DFT results

PET-OMat-S (machine-learned potential) gives Ag1 In1 Mn1 Zn1 (P4mm) (uniaxial [110] strain of -1.5%) (remark: doubtful: it relaxed to a cell whose proportions differ from the given one's by over 8%) a volume of 16.9 Å³/atom. PBEsol predicts that As1 C1 La3 (Pm3̄m) has a bulk modulus of 68 GPa. SevenNet-0 (machine-learned potential) gives Ge1 Nb2 Si1 Ta2 (P4mm) (remark: doubtful: the cell is unstable against strain in DFT) a shear modulus (Hill average) of 38.04 GPa, a Young's modulus (Hill average) of 107.4 GPa, an elastic constant C11 of 213.8 GPa, an elastic constant C12 of 202.9 GPa, an elastic constant C13 of 166.1 GPa and an elastic constant C33 of 346.3 GPa. rigid-ion Morse (force field) predicts that O4 Si1 Sn1 (I4̄) (remark: doubtful) has a volume of 22.5 Å³/atom. PBE0 predicts that H6 Ru1 Sr1 Zn1 (R3m) (remark: without LO-TO splitting) has a highest zone-center phonon frequency of 1942 cm-1. HSE06 predicts that Ba1 La2 Se3 (P3̄m1) (under +1.2% shear between [112̄0] and [0001]) has a density of states within about 0.2 eV of the Fermi level of 0.313 states/eV per atom, an energy relative to the unstrained cell of 0.646 meV/atom and a shear stress of 0.567 GPa. LDA predicts that Al2 As1 Bi2 In1 (P3m1) has an elastic constant C33 of 95.00 GPa, an elastic constant C44 of 21.81 GPa, a Poisson's ratio (Hill average) of 0.297, a longitudinal speed of sound in a polycrystal of 3.609 km/s, a transverse speed of sound in a polycrystal of 1.941 km/s and an elastic Debye temperature of 208.4 K. PBEsol on HSE06 bands with spin–orbit coupling gives Zn2SSe (P3m1) an electron mobility at 300 K (mean over directions) of 473.2 cm²/(V s), an electron mobility at 300 K (in the basal plane) of 461.8 cm²/(V s), an electron mobility at 300 K (along c) of 496.0 cm²/(V s), an electron mobility at 300 K (along the stress) of 496.0 cm²/(V s), an electron mobility at 300 K (across the stress, on average) of 461.8 cm²/(V s) and a hole mobility at 300 K (mean over directions) of 69.66 cm²/(V s). MACE-MPA-0+D3(BJ) (machine-learned potential) gives Ac1 Lu1 Na2 Te4 (P2/m) a formation energy of -1.26 eV/atom. PBEsol gives Au1 In1 Ir1 Zr1 (F4̄3m) a formation energy of -0.45 eV/atom. r²SCAN gives Gd1 Li1 O2 (R3̄m) a formation energy of -2.96 eV/atom. PET-OMat-S (machine-learned potential) gives Mg3 Pt2 Si2 Zn1 (P3m1) a formation energy of -0.56 eV/atom. AM05 predicts that Nb1 Pt1 Ti2 (Fm3̄m) has a density of states within about 0.2 eV of the Fermi level of 0.991 states/eV per atom and a mean Fermi velocity of 2.850 10⁵ m/s. HSE12 predicts that Cd1 Mg4 S1 Te4 (Imm2) has a volume of 31.6 Å³/atom. HSE06 gives Ba1 O3 Sr2 (Immm) a density of 5.115 g/cm³, a mean distance to the nearest neighbour of 2.494 Å, a lattice constant a of 3.732 Å, a lattice constant b of 4.986 Å, a lattice constant c of 12.58 Å and a mean distance from the Sr site to its 5 nearest neighbours of 2.463 Å. vdW-DF2 gives Ba2ScO4 (I4/mmm) a density of states within about 0.2 eV of the Fermi level of 1.306 states/eV per atom. PBEsol+D3 gives Ba2 Ge1 O4 (I4/mmm) (remark: without LO-TO splitting) a highest zone-center phonon frequency of 521 cm-1. PBEsol gives As1 Cs2 Mg4 Na2 Sb3 (I4mm) a formation energy of -0.55 eV/atom. PBEsol gives Br6 In2 Rb1 Y1 (R3) a volume of 38.1 Å³/atom. r²SCAN predicts that K1 P1 Zn1 (P6̄m2) has a theoretical band gap of 1.23 eV. LDA gives B1 Ga3 N1 Sb3 (Amm2) a theoretical band gap of 0.00 eV. r²SCAN predicts that Ca1 O2 (C2/c) has a volume of 12.3 Å³/atom. GFN1-xTB (tight binding) predicts that bronze-phase TiO₂ has an energy relative to the anatase structure of -76.29 meV/atom. HSE06+D3 predicts that Se2 Te1 (R3̄m) (+1.5% axial strain along [11̄00] at fixed cross-section) has a theoretical band gap of 0.41 eV.